Computed values

r²SCAN gives the recoil ejection of SiCl from the surface of Cl/Si(100) at a coverage of 6.8 nm⁻² (substrate initially bare with p(2×2) buckled dimers) (outward momentum normal to the surface imparted to the entire SiCl moiety, attached via 3 Si–Si bonds with its Si lying 1.94 Å beneath the topmost atom, 1.18 nm² simulation cell, 0 K) a mean length of its Si-Si bonds to the surface (before the kick) of 2.37 Å, a Si-Cl bond length within the group (before the kick) of 2.06 Å and a total Bader charge of the group (before the kick) of -0.05 e.